[DFT (PBEsol)] YbYSn4 in #38: ρ_el-ph (T = 300 K, lowest-resistivity direction) = 14.18 μΩ cm, ratio of the largest to the smallest principal resistivity = 1.90, ρ_ph(77 K) from Ziman's resistivity formula = 4.23 μΩ cm, phonon-limited temperature coefficient of resistivity α (300 K) = 0.345 % per K, Drude relaxation time at room temperature = 10.5 fs, plasma frequency (PBEsol) = 4.76 eV
[DFT (PBEsol)] Ti2NbGeC2 in P63/mmc: density = 6.38 g/cm3, density of states at the Fermi level = 0.33 per eV per atom
[r2SCAN meta-GGA] BiF5 in I4/m: m_e* = 1.07 mₑ
[r2SCAN meta-GGA] Ba3N4 in C2: volume per atom = 25.2 Å³/atom
[r2SCAN meta-GGA] Sc2WO6 in #19: density = 5.81 g/cm3, signed distance to the hull of all other phases (positive above) = 6 meV per atom, cohesive energy = 6.88 eV per atom
[r²SCAN+rVV10] ZnC2PH6F in #14: density = 2.11 g/cm3, signed distance to the hull of all other phases (positive above) = 66 meV per atom, cohesive energy = 3.74 eV per atom
[r2SCAN meta-GGA] Ra2LuSbO6 in #225: highest hole effective mass in any crystal direction = 2.89 mₑ, separation ΔE between the top valence band and the next lower band at the hole band edge = 0.00 eV, minimum energy separation to the next conduction band for states near the CBM = 1.89 eV, smallest energy separation to the next band among states near the valence band maximum = 0.00 eV
[r²SCAN+rVV10, averaged at 300 K] ScSI in #59: average hole effective mass = 0.49 mₑ